Simulation summary

| Formula | Space group | measured | Theory | Remark | Result |
|---|---|---|---|---|---|
| SrMnGe2O6 | C2/c | - | r2SCAN+U and HSE06 | - | electronic permittivity 3.28; ionic permittivity 6.54; refractive index 1.81; birefringence 0.040; reflectance below the gap 0.083; electronic polarisability 13.5 Å³ per formula unit |
| FeC6O4Cl2·3H2O | C2/c | - | HSE06 hybrid DFT | - | electronic permittivity 3.83; refractive index 1.96; birefringence 0.746; reflectance below the gap 0.105; electronic polarisability 26.7 Å³ per formula unit |
| GdFeO3 perovskite | - | - | r2SCAN+U and HSE06 | - | electronic permittivity 5.12; ionic permittivity 20.4; refractive index 2.26; birefringence 0.041; reflectance below the gap 0.150; electronic polarisability 7.97 Å³ per formula unit |
| Ni2SiO4 | Pnma | refractive index = 1.987 (orthorhombic, at 589 nm, middle principal value) | HSE06 hybrid DFT | - | electronic permittivity 3.52; refractive index 1.88; birefringence 0.056; reflectance below the gap 0.093; electronic polarisability 7.74 Å³ per formula unit |
| BaZr(BO3)2 | R-3 | - | r2SCAN meta-GGA | - | electronic permittivity 3.28; ionic permittivity 10.2; refractive index 1.81; birefringence 0.146; reflectance below the gap 0.083; electronic polarisability 13.5 Å³ per formula unit |
| CrSnGeO6 | P4_2nm | - | HSE06 hybrid DFT | - | electronic permittivity 5.27; refractive index 2.30; birefringence 0.047; reflectance below the gap 0.155; electronic polarisability 12.9 Å³ per formula unit |
| CaCuRhF6 | P4_2nm | - | r2SCAN meta-GGA | - | electronic permittivity 6.77; ionic permittivity 3.67; refractive index 2.60; birefringence 0.327; reflectance below the gap 0.198; electronic polarisability 19.0 Å³ per formula unit |
| Ag2CdSiTe3S | Cm | - | r2SCAN and r2SCAN+rVV10 | - | electronic permittivity 8.40; ionic permittivity 2.81; refractive index 2.90; birefringence 0.150; reflectance below the gap 0.237; electronic polarisability 38.6 Å³ per formula unit |
| WMoO6 | R3m | - | HSE06 hybrid DFT | - | electronic permittivity 4.75; refractive index 2.18; birefringence 0.209; reflectance below the gap 0.138; electronic polarisability 14.9 Å³ per formula unit |
| AuGaTe | P21/c | - | r2SCAN and r2SCAN+rVV10 | - | electronic permittivity 19.4; ionic permittivity 5.47; refractive index 4.40; birefringence 1.788; reflectance below the gap 0.396; electronic polarisability 15.4 Å³ per formula unit |
| Gd3SbO3 | C2/m | - | r2SCAN and PBEsol | - | electronic permittivity 13.4; ionic permittivity 17.4; refractive index 3.66; birefringence 1.769; reflectance below the gap 0.326; electronic polarisability 26.0 Å³ per formula unit |
| HoPtSb | F-43m | - | r2SCAN meta-GGA | - | electronic permittivity 18.1; ionic permittivity 1.47; refractive index 4.25; birefringence 0.000; reflectance below the gap 0.384; electronic polarisability 14.3 Å³ per formula unit |
| SiO2 | P6222 | refractive index = 1.54 (high (β) quartz, at 589 nm, mean index, high-temperature form), size of the birefringence = 0.007 (high quartz, at 589 nm); SiO2 (α-quartz, P3121): electronic permittivity = 2.4 | r2SCAN meta-GGA | has imaginary modes | electronic permittivity 2.27; refractive index 1.51; birefringence 0.006; reflectance below the gap 0.041; electronic polarisability 2.91 Å³ per formula unit; highest polar longitudinal frequency 1269 cm-1 |
| Mn3Fe4V6O24 | P-1 | - | r2SCAN+U and HSE06 | - | electronic permittivity 4.55; ionic permittivity 9.21; refractive index 2.13; birefringence 0.058; reflectance below the gap 0.131; electronic polarisability 60.9 Å³ per formula unit |
| Ag2HgSnS4 | Pmn2_1 | - | r2SCAN and r2SCAN+rVV10 | - | electronic permittivity 8.00; ionic permittivity 5.88; refractive index 2.83; birefringence 0.076; reflectance below the gap 0.228; electronic polarisability 32.5 Å³ per formula unit |
| Au2SeS | Cm | - | r2SCAN and r2SCAN+rVV10 | - | electronic permittivity 12.6; ionic permittivity 0.73; refractive index 3.55; birefringence 1.361; reflectance below the gap 0.314; electronic polarisability 17.1 Å³ per formula unit |
| gamma-Ag3SI | - | - | r2SCAN meta-GGA | - | electronic permittivity 7.36; ionic permittivity 6.92; refractive index 2.71; birefringence 0.008; reflectance below the gap 0.213; electronic polarisability 19.2 Å³ per formula unit |
| Mg2Zr5O12 | P-1 | - | HSE06 hybrid DFT | - | electronic permittivity 4.11; refractive index 2.03; birefringence 0.054; reflectance below the gap 0.115; electronic polarisability 27.0 Å³ per formula unit |
| HgC12N6H8Br2 | P-1 | - | HSE06 hybrid DFT | - | electronic permittivity 3.38; refractive index 1.84; birefringence 0.396; reflectance below the gap 0.087; electronic polarisability 37.2 Å³ per formula unit |
| FeCr2TiO6 | P1 | - | HSE06 hybrid DFT | - | electronic permittivity 5.39; refractive index 2.32; birefringence 0.061; reflectance below the gap 0.158; electronic polarisability 14.4 Å³ per formula unit |
| MnGa2Se4 | I-4 | - | r2SCAN and PBEsol+U | - | electronic permittivity 7.16; ionic permittivity 2.88; refractive index 2.68; birefringence 0.051; reflectance below the gap 0.208; electronic polarisability 28.3 Å³ per formula unit |
| Ba3Sc4O9 | R-3m | - | r2SCAN meta-GGA | has imaginary modes | electronic permittivity 4.33; refractive index 2.08; birefringence 0.060; reflectance below the gap 0.123; electronic polarisability 28.9 Å³ per formula unit; highest polar longitudinal frequency 728 cm-1 |
| Sr2MgSb2 | Cmc2_1 | - | r2SCAN and r2SCAN+rVV10 | - | electronic permittivity 8.34; ionic permittivity 5.82; refractive index 2.89; birefringence 0.067; reflectance below the gap 0.236; electronic polarisability 28.6 Å³ per formula unit |
| K2TiSi3O9 | P6_3/m | - | r2SCAN meta-GGA | - | electronic permittivity 2.99; ionic permittivity 7.29; refractive index 1.73; birefringence 0.086; reflectance below the gap 0.071; electronic polarisability 18.8 Å³ per formula unit |
| Sr2MgHfS5 | Cmc2_1 | - | HSE06 hybrid DFT | - | electronic permittivity 5.13; refractive index 2.27; birefringence 0.178; reflectance below the gap 0.150; electronic polarisability 29.4 Å³ per formula unit |
| CsH3P2O7·H2O | P-1 | - | r2SCAN meta-GGA | - | electronic permittivity 2.28; ionic permittivity 3.79; refractive index 1.51; birefringence 0.030; reflectance below the gap 0.041; electronic polarisability 14.1 Å³ per formula unit |
| BaTeS2 | Imm2 | - | r2SCAN and r2SCAN+rVV10 | - | electronic permittivity 5.73; ionic permittivity 3.28; refractive index 2.39; birefringence 0.300; reflectance below the gap 0.169; electronic polarisability 17.8 Å³ per formula unit |
| Ag3Sc(PO4)2 | C2/m | - | r2SCAN meta-GGA | has imaginary modes | electronic permittivity 3.74; refractive index 1.93; birefringence 0.082; reflectance below the gap 0.101; electronic polarisability 20.2 Å³ per formula unit; highest polar longitudinal frequency 1161 cm-1 |
| BaSrCoF6 | P-31c | - | HSE06 hybrid DFT | - | electronic permittivity 2.07; refractive index 1.44; birefringence 0.026; reflectance below the gap 0.032; electronic polarisability 10.2 Å³ per formula unit |
| Sr2NCl | R-3m | - | HSE06 hybrid DFT | - | electronic permittivity 4.10; refractive index 2.02; birefringence 0.081; reflectance below the gap 0.115; electronic polarisability 11.2 Å³ per formula unit |
| NiAu2F8 | P21/c | - | r2SCAN+U and HSE06 | - | electronic permittivity 2.73; ionic permittivity 1.36; refractive index 1.65; birefringence 0.210; reflectance below the gap 0.060; electronic polarisability 13.2 Å³ per formula unit |
| BaMn(SO4)2 | P321 | - | HSE06 hybrid DFT | - | electronic permittivity 2.56; refractive index 1.60; birefringence 0.007; reflectance below the gap 0.053; electronic polarisability 14.1 Å³ per formula unit |